LDA run on 1T-chromium ditelluride (remark: doubtful) finished: E_MCA (positive: easy axis, negative: easy plane) = -0.252 meV/atom
r2SCAN run on BaCu2O2 (I4_1/amd, #141) finished: formation energy per atom = -1.52 eV/atom
r2SCAN run on MoNi3Cu2Pd2 (Pm, #6), superlattice with a 2 + 2 repeat finished: electronic density of states near the Fermi level (within about 0.4 eV) = 0.922 states/eV per atom
HSE06 run on PdRu (P-3m1), 2 + 2 superlattice finished: calculated bandgap = 0.00 eV
MACE-MPA-0 (machine-learned potential) run on CrMoAs4 (P-3m1, #164), superlattice with a 2 + 2 repeat (remark: doubtful: it relaxed to a cell whose proportions differ from the given one's by over 8%) finished: Hill-averaged shear modulus GH = 26.75 GPa, E_VRH = 73.25 GPa, Poisson's ratio (Voigt–Reuss–Hill average) = 0.369, longitudinal sound speed in the polycrystalline material = 4.294 km s⁻¹, transverse elastic wave velocity in the polycrystal = 1.954 km s⁻¹, elastic Debye temperature θD = 251.7 K
evGW@r²SCAN run on ordered Sc0.5In0.5N (Cmmm, #65), superlattice with a 1 + 1 repeat finished: median optical transition energy = 6.800 eV
r²SCAN+SOC run on Pd6CuAuIn2 (C2), 1 + 1 superlattice finished: electronic density of states near the Fermi level (within about 0.4 eV) = 0.384 states/eV per atom
MACE-MPA-0 (machine-learned potential) run on CoSeS (Pmn2_1, #31) finished: Hill-averaged shear modulus GH = 74.64 GPa, E_VRH = 186.8 GPa, Poisson's ratio (Voigt–Reuss–Hill average) = 0.251, longitudinal sound speed in the polycrystalline material = 6.071 km s⁻¹, transverse elastic wave velocity in the polycrystal = 3.501 km s⁻¹, elastic Debye temperature θD = 464.7 K
RPA@r²SCAN run on vanadium digermanide (I4/mmm, #139) finished: formation energy per atom = -0.12 eV/atom
r2SCAN run on OsRuN4 (Pmn2_1, #31), superlattice with a 2 + 2 repeat finished: mean interatomic distance between osmium and its 6 nearest neighbouring atoms = 2.078 Å
SCAN run on cubic calcium metasilicate perovskite finished: conduction-band effective mass = 0.38 mₑ
r²SCANh run on Ag2InGaO4 (P2/m, #10), superlattice with a 1 + 1 repeat finished: calculated bandgap = 1.53 eV